DFT results

The point defect V_As⁰ (site 4 of 4) in In₅AlAs₄Sb₂ (#1) (24-atom cell) was studied in HSE06, where its calculated energy gap between occupied and unoccupied states equals 0.000 eV. Within PBEsol+D3, the point defect Sb_Sn in stannite-type Cu₂HgSnTe₄ (1 in 4) is found to have a calculated energy gap between occupied and unoccupied states of 0.000 eV.